Computed values

Task: estimate the DD-PBE0 on HSE06 geometries result for B on Si's site in 3C-SiC in F-43m (3C polytype, charge 0, spin 1/2, about C3v symmetry).
Answer: total spin population on the B atoms 0.03 electrons, total spin population on the C atoms 0.90 electrons and total spin population on the Si atoms 0.07 electrons

Task: estimate the r2SCAN on HSE06 geometries result for the C_N-B_Si complex in beta-Si3N4 in P6_3/m (charge -1, spin 1/2, on the N site with 3 Si at a mean 1.73 Å, about Cs symmetry).
Answer: total spin population on the B atoms -0.01 electrons, total spin population on the C atoms 0.74 electrons, total spin population on the N atoms 0.21 electrons and total spin population on the Si atoms 0.06 electrons